Simulation summary

| formula | space group | system | method | surface energy [J/m²] |
|---|---|---|---|---|
| AgOF | P-1 | (010) surface, ending in F over Ag | r2SCAN meta-GGA | 0.42 |
| InMoO4 | P-3m1 | (01-12) surface, ending in 2 O over O | r²SCAN+U | 0.40 |